First-principles data

Formula, Symmetry, System, Method, Remark, Result
α-cristobalite SiO2(101) with 4.9 single silanols per nm², -, "band of the O-H stretch of weakly hydrogen-bonded OH bonded to Si (the higher in wavenumber of 2 such; one mode per cell) at the reacting site after the step O-SiMe3* + ZnEt2 → O-ZnEt* + SiMe3Et (earlier: SiMe3(NMe2) binds at O-H and loses NMe2 as HNMe2), 1.6 nm² cell", r2SCAN+rVV10, the product may have lower forms, "average length of the bonds undergoing the stretching vibration 0.964 Å; interatomic force constant along the bond axis, from the Cartesian Hessian 48.0 eV/Å²; H-bond length d(H···C) 2.30 Å"
interstitial Au in amorphous Si3N4, -, "total cell charge +2, mean over cells of the lowest-energy site", r2SCAN meta-GGA, a learned potential made the glass; charge or spin leaves the guest in some cells; the guest binds to a flaw of the glass in some cells, QTAIM charge of Au 0.48 e; total magnetic moment 1 μB
"(Er, Ta) co-doped TiO2 in the α-PbO2 structure (1 Er and 1 Ta on Ti sites per 16 f.u.)", -, "most stable configuration found, fully relaxed cell", DFT (PBEsol), the same calculation in r2SCAN+rVV10 missed its lab check; the rutile cell can't hold a distortion that may lower it; these methods wrongly put other TiO2 phases below rutile; the α-PbO2-type cell's phonons weren't tested, energy with the rutile phase taken as zero -42.1 meV per formula unit
InAlP2 (P-4m2) with Cd on 6.25% of the In sites (6.8×10²⁰ cm⁻³), -, "ordered alloy, periodic array of neutral dopants, at the undoped r2SCAN lattice", r2SCAN meta-GGA, the same calculation in HSE06 missed its lab check, "SOC-induced change in optical effective mass (undoped host, rigid bands, same hole concentration) 3 %"
gaseous Sc(NH2)(OiPr)2, -, name: amidodiisopropoxoscandium, binary-encounter-Bethe (BEB) theory on G0W0 levels//ωB97X-D3(BJ), not checked against measurements, total cross section for ionization by electron impact at 70 eV 28.2 Å²; total cross section for ionization by electron impact at 100 eV 27.7 Å²; total cross section for ionization by electron impact at 200 eV 22.2 Å²; total cross section for ionization by electron impact at 500 eV 13.2 Å²; total cross section for ionization by electron impact at 1000 eV 8.03 Å²
VC, Fm-3m, "O bound to the C vacancy, O coordinated by 6 V, vacancy formation energy included, O from H2O releasing H2, removed C referenced to elemental C", r2SCAN meta-GGA, "not checked against measurements; run without spin, though r2SCAN would give the crystal moments", solution energy without ZPE correction -0.91 eV; solution energy E_sol including zero-point energy -1.15 eV
Cu, Fm-3m, "ordered Se-for-Cu substitution (1 per 16 Cu sites), Cu15Se (neutral, Im-3m), loaded in tension along [110] with the transverse and shear stresses relaxed", DFT (PBEsol), not checked against measurements; earlier instabilities weren't tested, ideal tensile strength σ_ideal at the first Cauchy stress maximum 4.54 GPa; engineering tensile strain at peak stress 7.5 %; relative change in ideal tensile strength (ITS) compared with the undoped material -19.9 %
"Al2O3 (amorphous, clean surface)", -, "etch step *OH + *OH → *O + H2O(g) (H2O forming from OH and a neighbouring OH; once the site has reacted with 2 HF), at a site with one O that starts bonded to H at 0.97, Al at 1.86 and Al at 1.87 Å, whose 0.97 Å bond breaks, 1.11 nm² cell", r2SCAN+rVV10, one patch of a glass that a learned potential made; the initial surface may have a lower form, E_HOMO − E_vac of the slab before reaction -7.34 eV; LUMO level of the slab before the etch step (E_vac = 0) -2.90 eV
zinc-blende GaAs, F-43m, "(S_As–Va_Ga) defect complex, charge state -2, C_3v symmetry", r2SCAN meta-GGA, -, "average S–Ga bond length (3 bonds of the defect S, 64-site supercell, single k-point) 2.381 Å; total spin magnetic moment 0 μB"
non-crystalline Ga-Zn oxide of metal composition Ga:Zn = 2:1, -, "Ga atom (bonded to 4 O at 1.81 to 1.88 Å), pristine, quenched model 4", r2SCAN with semicore states, such values missed their lab check; a learned potential made the glass, ⁷¹Ga quadrupole coupling C_Q (eQV_zz/h) -19.0 MHz
bixbyite In2O3, Ia-3, "Se_O, charge +1, spin 1/2, about C1 symmetry, nucleus: O with 4 In at 2.22 to 2.49 Å and 1 Se at 2.36 Å, 2.36 Å from the atom with the most spin", DD-PBE0 on HSE06 geometries, this charge is never the stable one, ¹⁷O A_iso -112 MHz; A_dip(¹⁷O) (A∥ = A_iso + 2A_dip) -57.3 MHz; ¹⁷O NQCC -4.86 MHz; net spin within the atom's Voronoi cell 0.353 electrons
P3̅m1 HfS2 with V at 1.7×10²¹ cm⁻³ on 11.1% of Hf sites, -, "layered bulk, neutral dopants in a periodic supercell, undoped r2SCAN+rVV10 lattice parameters, without SOC", HSE06 on r2SCAN+rVV10 geometries, not checked against measurements, "calculated average energy of the lowest in-gap majority-spin V d state, referenced to the valence band maximum 0.69 eV; calculated bottom of the lowest majority-spin V d level in the gap (above the valence band edge) 0.57 eV; calculated upper bound of the lowest majority-spin V d level within the band gap, measured from the VBM 0.73 eV; filling of the lowest spin-majority V d state in the bandgap 0.0 %; share on V of the lowest majority-spin V d level in the gap 75 %"
hydroxylated (010) face of beta-Ga2O3 bearing 5.8 terminal and 5.8 bridging OH groups per square nanometer, -, "surface O atom (bonded to 2 Ga, and to Zn of the adsorbate; 2.0 Å below the adsorbate-free surface's top heavy atom) beside the adsorbed product of the step O-ZnEt* + H2O → O-Zn(OH)* + C2H6 (earlier: ZnEt2 binds at O-H and loses Et as C2H6), adsorbate coverage of 0.73 per nm²", r2SCAN ΔSCF on r2SCAN+rVV10 geometries, "its lab check passed, but had no case like this; the product may have lower forms", "O 1s core-level binding energy (CLBE, from the surface's pre-adsorption vacuum level, aligned to one measured peak) 535.27 eV; O 1s binding energy shift relative to the substrate peak -0.47 eV; initial-state contribution to the O 1s core-level shift relative to the substrate peak -0.73 eV; final-state component of the O 1s CLS (referenced to the substrate line) 0.26 eV"
TiSi2, Cmcm, "vacancy-assisted Ni migration, on the Ti site, paired with a V_Ti, axes a < c < b", r2SCAN meta-GGA, -, "Q_Bader(Ni), lowest-energy state -1.81 e; m_Ni, lowest-energy state 0 μB; relaxation volume Ω_rel of the lowest-energy state 5.8 Å3; closest Ni-Si contact in the lowest-energy structure 2.12 Å"
non-crystalline Ga-Zn oxide of metal composition Ga:Zn = 1:1, -, "O atom (bonded to 2 Ga and 1 Zn; 3.19 Å from the defect) at interstitial H (charge -1; as H on metal; nearest metals Zn at 1.6 Å, Ga at 2.1 Å, Ga at 2.4 Å, Zn at 3.0 Å and Zn at 3.1 Å)", r2SCAN meta-GGA, "not checked against measurements; a learned potential made the glass; usually not the lowest form at this charge; without the cell's charged background, about 0.2 eV higher per unit of positive charge; with the core hole its sign may differ", "initial-state O 1s core-level binding energy shift relative to the O average in the defect-free film -0.55 eV; O 1s binding energy shift without final-state effects, relative to the same atom in the absence of the defect -0.03 eV"
ordered In0.5Al0.5P, P-4m2, Nb_In, HSE06 hybrid DFT, -, "ZPL position for electron capture by a center of charge +1 1.40 eV; relaxation energy E_rel (electron capture, initial charge +1) 0.16 eV; mean energy of the phonons coupled to electron capture by a center of charge +1 39 meV; lower limit of the Huang-Rhys parameter for electron capture at q = +1 4.1; classical energy barrier to non-radiative electron capture by the defect in charge state +1 2.40 eV; PL peak position for radiative electron capture by the +1 charge state 1.24 eV"